First-principles data

Calculations on In on Hf's site next to interstitial Cu in monoclinic HfO2 in P21/c (charge -1, spin 1/2, about C1 symmetry, nucleus: Cu with 3 O at 1.96 to 2.27 Å, 1 In at 2.58 Å and 3 Hf at 2.58 to 2.76 Å, part of the defect and with the most spin) with DD-PBE0 on HSE06 geometries (remark: not checked against measurements; this charge is never the stable one) yield a quadrupole coupling eQVzz/h of ⁶³Cu of -44.9 MHz.
Calculations on Cu on Zn's site next to Li on Zn's site in wurtzite ZnO in P63mc (charge 0, spin 1, about Cs symmetry, nucleus: Cu with 4 O at 1.85 to 1.92 Å, part of the defect and with the most spin) with r2SCAN on HSE06 geometries (remark: not checked against measurements) yield a quadrupole coupling eQVzz/h of ⁶³Cu of 42.7 MHz.